Calculated properties

According to DFT-PBEsol, orthorhombic Cu2SnSSe2 (Cmc21) has an incompressibility of 68 GPa.
At the DFT-r2SCAN level, monoclinic LaTl2BiSe4 (P2/m) shows an incompressibility of 39 GPa.